{"compound": "NbN", "space_group": "P-6m2", "system": "dissolved Ir, rich limits from the elemental reference phases or the onset of spontaneous vacancy formation, neglecting secondary compound phases", "method": "PBEsol on r2SCAN geometries", "remark": "the same calculation in r2SCAN missed its lab check", "activation energy for Nb-vacancy-mediated diffusion at equilibrium under Nb-rich conditions, referenced to the most stable site [eV]": 5.79, "equilibrium activation energy Q for diffusion via N vacancies in the Nb-rich limit, measured from its lowest-energy site [eV]": 6.55, "equilibrium activation energy Q for diffusion via Nb vacancies in the N-rich limit, measured from its lowest-energy site [eV]": 3.13, "activation energy for N-vacancy-mediated diffusion at equilibrium under N-rich conditions, referenced to the most stable site [eV]": 14.54}
{"compound": "a free-standing (010) film of 6 cation layers cut from polar orthorhombic (Pca21) HfO2", "system": "polar axis c, 2×1 cell, bare, doped with 1 Ti for Hf per 53 Å² cell, dopants in the middle layers", "method": "PBEsol on r2SCAN+rVV10 geometries", "remark": "not checked against measurements; its sign can depend on which middle layer the dopants took", "change in the vacuum-level step ΔE_vac due to doping (high-E_vac minus low-E_vac surface, labeled before doping) [eV]": 0.02}
{"compound": "the aqueous equilibrium [Ce(C2H7O7P2)(H2O)6]²⁺ ⇌ [Ce(C2H6O7P2)(H2O)6]⁺ + H⁺", "system": "ligand, in any protonation state: 1-hydroxyethane-1,1-diphosphonate", "method": "LC-ωPBE-D3(BJ)/SMD//B3LYP-D4 with no outer waters and a literature proton hydration energy", "remark": "the same calculation in ωB97M-V/SMD missed its lab check; the method's mean absolute error on like measurements is 4.1 log units", "pK_a at 25 °C": 0.3}
{"compound": "hydroxylated cubic bixbyite In2O3(111) (3.4 bridging OH/nm²)", "system": "surface O atom (bonded to H and In, and to Ga of the adsorbate; 0.8 Å above the adsorbate-free surface's top heavy atom) beside the adsorbed product of the step O-GaEt2* + H2O → O-GaEt(OH)* + C2H6 (earlier: GaEt3 binds at O-H and loses Et as C2H6), adsorption density 0.56 nm⁻²", "method": "HSE06 ΔSCF on r2SCAN+rVV10 geometries", "remark": "its lab check passed, but had no case like this; the product may have lower forms", "E_B(O 1s) (adsorbate-free surface E_vac = 0, calibrated to one experimental line) [eV]": 536.01, "O 1s CLS relative to the substrate component [eV]": 2.19}
{"compound": "Ta-site Pd in amorphous TaC", "system": "site-averaged", "method": "PBEsol on r2SCAN geometries", "remark": "not checked against measurements; a learned potential made the glass", "substitution energy relative to bulk Pd and bulk Ta [eV]": 2.18}
{"compound": "N2 adsorption on OH- and H-covered Ge(100)-2×1, one OH and one H per dimer, all OH on the same side of the row", "system": "molecular adsorption, coverage 0.78 nm⁻²", "method": "RPBE-D3//r2SCAN+rVV10", "remark": "not checked against measurements", "adsorption energy (negative if bound) [eV]": -0.14}
{"compound": "Ru(0001) (clean surface)", "system": "O atom (bonded to C and Si, and to Ru of the surface; one of 2 alike) of intact adsorbed (3-aminopropyl)triethoxysilane, adsorption density 0.63 nm⁻²", "method": "RPBE ΔSCF on r2SCAN+rVV10 geometries", "remark": "not checked against measurements", "core-level O 1s binding-energy shift (relative to O bonded to C and Si in gaseous APTES, after adding the adsorbate-free surface's work function) [eV]": 0.46}
{"compound": "aqueous conversion of [Hf(C4H4O4)(OH)2(H2O)2] (octahedral, singlet, ligand bound by 2 carboxyl O) to [Hf(C4H5O4)(OH)3(H2O)2] (octahedral, singlet, ligand bound by 1 carboxyl O, protonated at carboxyl O)", "system": "balanced by liquid water; ligand, in any protonation state: succinate", "method": "LC-ωPBE-D3(BJ)/SMD//B3LYP-D4 with no outer waters", "remark": "not checked against measurements", "standard free energy change ΔG° at 25 °C [kJ/mol]": 17.7}
{"compound": "RuAl", "space_group": "Pm-3m", "system": "randomly placed Ga atoms on Al sites, 25.0 defects per 100 lattice sites, i.e. 50% of the Al sublattice", "method": "PBEsol", "density [g cm⁻³]": 9.36, "volumetric strain with respect to the ideal crystal with an equal number of sites (error bar of at least 0.5 percentage points) [%]": 0.4}
{"compound": "C", "space_group": "Fd-3m", "system": "Be_C–O_C center, most stable geometry for each charge state", "method": "HSE06", "(0/-1) charge transition level above the VBM at -1.5% hydrostatic volume change [eV]": 2.387, "(0/-1) charge transition level above the VBM at +1.5% hydrostatic volume change [eV]": 2.253, "E_v-referenced 0/-1 charge-state transition energy at -2% biaxial strain in the (001) plane, most favourable orientation [eV]": 2.191, "E_v-referenced 0/-1 charge-state transition energy at +2% biaxial strain in the (001) plane, most favourable orientation [eV]": 1.838, "CTL (0/-1) from the valence band edge at -1% strain, [110] uniaxial loading, most favourable orientation [eV]": 2.251, "CTL (0/-1) from the valence band edge at +1% strain, [110] uniaxial loading, most favourable orientation [eV]": 2.128}
{"compound": "amorphous In-Ga-Zn oxide (In:Ga:Zn = 4:2:3)", "system": "In atom (neighbours O at 2.11, 2.12, 2.13, 2.18, 2.19 and 2.36 Å; nearest metal Zn at 3.12 Å; 7.28 Å from the defect) at an O vacancy holding one H (charge 0; as H on metal; the missing O was bonded to 1 In, 1 Ga and 1 Zn; nearest metals Ga at 2.1 Å, Zn at 2.2 Å, In at 2.5 Å, Zn at 3.0 Å and Zn at 3.5 Å)", "method": "HSE06 on r2SCAN geometries", "remark": "a learned potential made the glass; it may ionize in a larger cell; this form is never the stable one in HSE06", "s-orbital spin population in the atom's PAW sphere [electrons]": 0.002, "p-orbital spin population in the atom's PAW sphere [electrons]": 0.001, "d-projected spin population within the atomic PAW sphere [electrons]": 0.000}
{"compound": "O solute diffusion along the fcc-Cu Σ7 (321)/[-111] symmetric tilt GB", "method": "PBEsol", "remark": "the same calculation in r2SCAN missed its lab check", "energy of substitutional O relative to the lowest-energy O configuration there [eV]": 0.10, "energy of the O interstitial relative to the lowest-energy O configuration there [eV]": 0.00}
{"compound": "de-tert-butylation of Sb(tBu)Cl2 to SbCl2 in the gas phase, with release of tBu", "method": "r2SCAN-D4//ωB97X-D3(BJ)", "remark": "not checked against measurements", "0 K bond dissociation energy [eV]": 1.96}
{"compound": "fluorinated monoclinic HfO2(-111) surface (18.3 F/nm²)", "system": "surface O atom (bonded to 3 Hf; 3.3 Å below the adsorbate-free surface's top heavy atom; one of 3 alike) beside intact adsorbed ZrCp(NMe2)3, adsorption density 0.76 nm⁻²", "method": "PBEsol ΔSCF on r2SCAN+rVV10 geometries", "remark": "its lab check passed, but had no case like this; the surface is metastable, as it has a lower form; partly dissociated, with a bond stretched by over 18%; a bond of the surface opens", "E_B(O 1s) (adsorbate-free surface E_vac = 0, calibrated to one experimental line) [eV]": 537.49, "O 1s CLS relative to the substrate component [eV]": -0.35}
{"compound": "AlAs (F-43m) with S on 1.56% of the As sites (3.4×10²⁰ cm⁻³)", "system": "periodic array of neutral dopants, at the undoped r2SCAN lattice, no spin-orbit coupling", "method": "HSE06 on r2SCAN geometries", "remark": "not checked against measurements", "M_rms·V_cell for dopant scattering of electrons (q = 1.11 Å⁻¹, states 0.00 eV from E_c) [eV Å³]": 59}
{"compound": "atomic fluorine incorporated interstitially just below the Si-terminated (011) facet of PtSi", "system": "axes b < a < c, weakest-bound F of an adlayer of 10.1 atoms/nm² (8 per cell) moved below the surface to its most stable site 2.37 to 4.73 Å deep, other F atoms left on the surface", "method": "rev-vdW-DF2", "remark": "this method missed its lab check on pure metals; the layer reconstructs the surface, and other reconstructions may be lower; metastable, as a structure with a displaced host atom lies lower; reference state: metastable, as a structure with a displaced host atom lies lower", "energy relative to the adsorbed state F* [eV]": 3.75}
{"compound": "interstitial H atom close to the interface of a-Al2O3 with bixbyite-type In2O3(001)", "system": "2.3 Å into the bixbyite In2O3 from interface 1, bonded to 1 O at charge +1, bonded to 2 In at charge -1, Fermi level at the VBM of bixbyite In2O3, against H2 molecules", "method": "r2SCAN", "remark": "one site in one model; not checked against measurements", "E_f (q = +1) [eV]": -1.91, "E_f (q = 0) [eV]": 2.47}
{"compound": "gaseous La(NH2)(OEt)2", "system": "name: amidodiethoxolanthanum", "method": "binary-encounter-Bethe (BEB) theory on G0W0 levels//ωB97X-D3(BJ)", "remark": "not checked against measurements", "total electron ionization cross section at 10 eV [Å²]": 0.491, "total electron ionization cross section at 12 eV [Å²]": 1.80, "total electron ionization cross section at 15 eV [Å²]": 4.53, "total electron ionization cross section at 20 eV [Å²]": 9.89, "total electron ionization cross section at 30 eV [Å²]": 17.4, "total electron ionization cross section at 50 eV [Å²]": 23.8}
{"compound": "bilayer of α-In2Se3-type Al2Se3 (fourfold side down) on α-In2Se3-type Al2Se3 (fourfold side up) with its upper layer shifted 7/12 of the cell's long diagonal from AcBbA AcCbA stacking", "system": "sites lettered from the bottom, anions in capitals, AcBbA BaAcB is at 1/3", "method": "r2SCAN+rVV10", "remark": "not checked against measurements", "energy relative to AcBbA BaAcB stacking [meV per unit cell]": 7.30, "interlayer distance between facing atomic planes [Å]": 3.474}
{"compound": "W(110) (clean surface)", "system": "C atom (bonded to 2 H and 2 C; one of 2 alike) of intact adsorbed (benzene)(1,3-cyclohexadiene)ruthenium, adsorption density 0.88 nm⁻²", "method": "r2SCAN on r2SCAN+rVV10 geometries", "remark": "partly dissociated, with a bond stretched by over 18%", "atoms-in-molecules (AIM) charge on C in the ground state [e]": 0.04, "QTAIM charge of C in the presence of the core hole, including the hole's charge [e]": -1.04, "gain in QTAIM electron population of the adsorbate due to the core hole (exaggerates the charge transfer)": 0.78, "range of initial-state C 1s core-level shifts among like atoms (max − min) [eV]": 0.32}
{"compound": "amorphous In-Ga-Zn oxide (In:Ga:Zn = 5:1:6)", "system": "O atom (bonded to 3 In and 1 Zn; 3.56 Å from the defect) at an O vacancy (charge +2; the missing O was bonded to 4 Zn; nearest metals Zn at 2.5 Å, Zn at 2.6 Å, Zn at 2.6 Å, Zn at 2.9 Å and Zn at 3.0 Å)", "method": "r2SCAN", "remark": "such values missed their lab check; a learned potential made the glass", "C_Q(¹⁷O) [MHz]": -1.57, "quadrupolar asymmetry parameter η_Q": 0.21}
{"compound": "amorphous SiO2 with 4.1 OH per nm²", "system": "band of the rock of CH3 bonded to Si (the highest in wavenumber of 3 such; 2 modes per cell) at the reacting site after the step O-H* + SiMe3(OMe) → O-SiMe2(OMe)* + CH4, 1.5 nm² cell", "method": "PBEsol", "remark": "such values missed their lab check in r2SCAN+rVV10; one small patch, and a learned potential made the glass; the product may have lower forms", "mean harmonic wavenumber weighted by IR intensity [cm-1]": 826}
{"compound": "ordered Hf0.5Zr0.5O2", "space_group": "Pc", "system": "Sc_Hf defect, spin magnetic moments of 2 and 1 μB in charge states +1 and 0, respectively", "method": "DD-r2SCAN", "remark": "the same atoms are lower as another defect; such values missed their lab check", "effective phonon frequency ħΩ for charge state +1 in the +1/0 configuration coordinate diagram [meV]": 34, "E(q = 0, R_eq of q = +1) − E(q = 0, R_eq of q = 0) [eV]": 1.33, "S (q = 0, from the q = +1 geometry)": 31, "effective phonon frequency ħΩ for charge state 0 in the +1/0 configuration coordinate diagram [meV]": 37, "PL band width W(0 K) for electron capture by the +1 state [eV]": 0.57}
{"compound": "ordered GeSe0.25S0.75", "space_group": "P-1", "system": "Si_i defect, ordered phase of the alloy", "method": "DD-RSH-CAM", "remark": "a lower state may be missing; a further charge may be stable; this method missed its lab check", "lowest charge state that is stable [e]": -2}
{"compound": "NH4⁺-assisted Si–N cleavage by aqueous HF2⁻ in the Si(CH3)(NH2)2-NHSiH3 model of SiCN", "system": "3 additional explicit water molecules, 1 M preassociated etchant, associative pathway", "method": "ωB97M-V/C-PCM//B3LYP-D4", "remark": "this method missed its lab check; the change with temperature is unreliable; probably overstates the barrier, as another protonated group would leave first; another path, with a much lower barrier, may be taken instead; ωB97M-V's Si-N barriers are far below those from measured etch rates", "log10 of the Eyring rate constant per bond (s⁻¹) at 80 °C and 1 M preassociated etchant": 5.4}
{"compound": "Hf0.75Zr0.25O2:Sc (Pca2₁, 12.5% cation-site substitution, 3.12% of O sites vacant for charge balance)", "system": "fully relaxed (zero stress), one Hf21Zr7Sc4O62 SQS realization, single ferroelectric domain, Voigt axes 1 ∥ long lattice vector and 3 ∥ P counted from fluorite", "method": "PBEsol", "remark": "not checked against measurements", "piezoelectric constant e31 [C/m2]": 0.23, "piezoelectric constant e32 [C/m2]": -1.25, "piezoelectric constant e15 [C/m2]": 0.08, "piezoelectric constant e24 [C/m2]": 0.77}
{"compound": "gaseous W(C2Me2)(CO)5", "system": "name: (2-butyne)pentacarbonyltungsten", "method": "ωB97M-V//ωB97X-D3(BJ)", "energy change of the cation on relaxation from the neutral geometry [eV]": -0.28}
{"compound": "m-ZrO2", "system": "Sb_Zr defect, spin magnetic moments of 1 and 0 μB in charge states 0 and -1, respectively", "method": "r2SCAN", "remark": "one charge is never the lowest (negative U); the host also self-traps holes; such energies were too low in their lab check", "classical (Franck-Condon) emission energy for radiative hole capture at charge -1 [eV]": 1.18, "E_opt (vertical), hole photoionization to the valence band from charge 0 [eV]": 3.24}
{"compound": "conversion of adsorbed HCOOH to adsorbed CHOH plus adsorbed oxygen on Ir(111) covered beforehand by 1.9 hfac per nm²", "system": "1.61 nm² cell, hfac: hexafluoroacetylacetonate", "method": "optB88-vdW//rev-vdW-DF2", "remark": "the same calculation in rev-vdW-DF2 missed its lab check on clean surfaces' barriers; the clean surface's cell may differ in width", "difference in gas-referenced transition-state energy between the covered and clean surfaces (covered − clean) [eV]": -0.02}
{"compound": "gas-phase reaction SiMe3(NMe2) + HF → SiMe3F + HNMe2", "method": "transition-state theory on r2SCAN-D4//PBE0-D3(BJ)", "remark": "not checked against measurements; the barrier from the reactants' complex may be much higher", "base-10 logarithm of the per-molecule reaction rate in s⁻¹ at 200 °C and p(co-reactant) = 100 Pa": 1.4, "base-10 logarithm of the per-molecule reaction rate in s⁻¹ at 300 °C and p(co-reactant) = 100 Pa": 1.5, "base-10 logarithm of the per-molecule reaction rate in s⁻¹ at 400 °C and p(co-reactant) = 100 Pa": 1.5}
{"compound": "reaction Ti(N(CH3)2)2Cl2* → Ti(CH3NCH2)(N(CH3)2)Cl2* + H* on Al-terminated γ-TiAl(110) precovered with 7.3 Cl per nm²", "system": "1.37 nm² surface supercell", "method": "RPBE//rev-vdW-DF2", "remark": "the layer has a lower arrangement that the search missed; the barrier may be too high, as the path starts above the reactants' lowest state; the surface itself rearranges; counts from the reactant's rearranged layer; the top may be too high, as its layer is in a higher form than the reactant's; the search may have missed a lower arrangement of the layer; may include a further rebuilding of the surface; the layer is metastable; the barrier may be too low, as DFT didn't follow the whole path; it binds differently on the clean surface", "difference in gas-referenced transition-state energy between the covered and clean surfaces (covered − clean) [eV]": 1.90}
{"compound": "TaSi2", "space_group": "P6222", "system": "B hopping between interstitial positions, fastest diffusion direction, in the (001) plane, p(B2H6) = p(H2) = 1 bar, assuming a dilute solution and no compound formation", "method": "r2SCAN+rVV10 + harmonic transition-state theory on rescaled r2SCAN geometries and vibrations", "remark": "not checked against measurements", "log10 P (permeability in atoms/m/s, T = 100 °C)": -19.3, "log10 P (permeability in atoms/m/s, T = 400 °C)": 1.7, "log10 P (permeability in atoms/m/s, T = 800 °C)": 11.5}